## orthorhombic Y2Rh2Sb in Immm, no. 71
r²SCAN results
energy of formation: -1.00 eV per atom

## ZnAl4As4Se in R3m
PBEsol results
energy of formation: -0.48 eV per atom